monoclinic NaBiTiO4 (space group P2_1/c)
functional: r2SCAN
remark: or more
maximum directional electron effective mass: 50 m0
effective hole mass m_h* along the direction of largest mass: 50 m0